{"formula": "RbOsNbO6", "sg": "Cm", "xc": "HSE06", "calculated electronic band gap [eV]": 1.3}
{"formula": "Ac3Cu2AlO9", "sg": "P-3m1", "xc": "r2SCAN", "m_e* in the ab plane [m0]": 0.70, "electron effective mass along [001] [m0]": 0.81}
{"formula": "AgCu2O2(SO4)2", "sg": "C2/m", "xc": "r2SCAN", "number of 2p electrons per oxygen atom in filled states": 4.8, "occupied O 2p band center relative to the Fermi level [eV]": -3.77}
{"formula": "Pd5Cu3", "sg": "Cmmm", "xc": "r2SCAN", "L* value": 84, "CIELAB red-green coordinate a*": 1, "color parameter b*": 4, "C*_ab": 4}
{"formula": "V4Pt5Zn", "sg": "P4/mmm", "xc": "r2SCAN", "plasma frequency [eV]": 3.97, "root mean square (RMS) electron velocity on the Fermi surface [×10⁵ m/s]": 3.64, "bulk resistivity × electron mean free path [×10⁻¹⁶ Ω m²]": 12.6, "lowest Drude plasma frequency [eV]": 3.84, "largest intraband plasma frequency [eV]": 4.03, "best-axis ρλ [×10⁻¹⁶ Ω m²]": 11.6}
{"formula": "Zr4CuZn", "sg": "P4/mmm", "xc": "r2SCAN", "number of 4d electrons per zirconium atom in filled states": 3.2, "occupied Zr 4d band center relative to the Fermi level [eV]": -1.66, "number of 3d electrons per copper atom in filled states": 9.7, "occupied Cu 3d band center relative to the Fermi level [eV]": -3.50, "number of 3d electrons per zinc atom in filled states": 9.9, "occupied Zn 3d band center relative to the Fermi level [eV]": -7.42}
{"formula": "ordered RhSb0.25As0.75", "sg": "Pm", "xc": "r2SCAN", "electronic DOS at the Fermi energy [per eV per atom]": 0.44}
{"formula": "InSbO4", "sg": "Cmmm", "xc": "r2SCAN", "E_form [eV per atom]": -1.7}
{"formula": "Ag4AuGa4", "sg": "I4/mmm", "xc": "r2SCAN", "EFG tensor eigenvalue V_zz for Ag [×10²¹ V/m²]": -2.36, "Ag quadrupolar asymmetry parameter η_Q": 0.89, "EFG tensor eigenvalue V_zz for Ga [×10²¹ V/m²]": -0.70, "Ga quadrupolar asymmetry parameter η_Q": 0.07, "magnitude of the Ga quadrupole coupling constant [MHz]": 2.91, "highest-frequency Ga NQR line [MHz]": 1.45}
{"formula": "MgNiSn3", "sg": "C2/m", "xc": "r2SCAN", "average volume per atom [Å³/atom]": 22}
{"formula": "Na2CrVN4", "sg": "I-4", "xc": "r2SCAN", "Cr–N nearest-neighbor distance [Å]": 1.76, "V–N nearest-neighbor distance [Å]": 1.80, "Na–N nearest-neighbor distance [Å]": 2.46}
{"formula": "ErIrSn", "sg": "P-62m", "xc": "r2SCAN", "EFG tensor eigenvalue V_zz for Sn [×10²¹ V/m²]": 4.61, "Sn quadrupolar asymmetry parameter η_Q": 0.93}
{"formula": "AuSn2SeS3", "sg": "R-3m", "xc": "r2SCAN+rVV10", "elastic modulus c11 [GPa]": 116, "elastic modulus c12 [GPa]": 60.2, "elastic modulus c13 [GPa]": 27.2, "elastic modulus c33 [GPa]": 43.0, "elastic modulus c44 [GPa]": 6.8, "elastic modulus c14 [GPa]": 0.4}
{"formula": "HfZrTiNi3PdAs4", "sg": "Pm", "xc": "r2SCAN", "average volume of hafnium atoms by Bader partitioning [Å^3]": 13.6, "average volume of zirconium atoms by Bader partitioning [Å^3]": 13.5, "average volume of titanium atoms by Bader partitioning [Å^3]": 10.4, "average volume of nickel atoms by Bader partitioning [Å^3]": 13.1, "average volume of palladium atoms by Bader partitioning [Å^3]": 16.9, "average volume of arsenic atoms by Bader partitioning [Å^3]": 20.3}
{"formula": "Cs2ZnV3F12", "sg": "R-3m", "xc": "r2SCAN+U", "mean Bader effective charge Q_B of Cs [e]": 0.95, "mean Bader effective charge Q_B of Zn [e]": 1.54, "mean Bader effective charge Q_B of V [e]": 1.98, "mean Bader effective charge Q_B of F [e]": -0.78}
{"formula": "AgRh2F12", "sg": "P-1", "xc": "r2SCAN+rVV10", "saturation magnetization [T]": 0.30, "spin polarization of the density of states at the Fermi level [%]": -100}